DFT results

Q: What does MACE-MPA-0 (machine-learned potential) give for AlNiFeMn (F-43m, No. 216)?
A: The ΔHf is -0.29 eV per atom.

Task: estimate the PBE+D3(BJ) result for Sn2TiSSe5 (P3m1, No. 156).
Answer: ΔHf -0.62 eV per atom